Computed values

Crystal	Space group	Theory	Remark	ΔH_f [eV atom⁻¹]
HfTi3N2	P4mm	optB86b-vdW	doubtful: it includes the strain energy of another functional's geometry	-1.35
ordered Sc0.3In0.1Ga0.2Al0.4N	C2	PBEsol	-	-1.19
In3O	P6322	MS0	-	-0.36
TaW6Ru	P4/mmm	PET-OMat-S (machine-learned potential)	-	0.04
Ba2SrCoSe6	Fm-3m	BLYP	doubtful: it includes the strain energy of another functional's geometry	-1.15
ordered Hf0.5Zr0.5TiNiRu	P-4m2	r²SCAN-L	doubtful: it includes the strain energy of another functional's geometry	-0.48
Sr4CuAuAs2	P4/mmm	PBEsol	-	-0.76
Ti2NbMo3	R-3m	PET-MAD-S 1.6 (machine-learned potential)	-	-0.01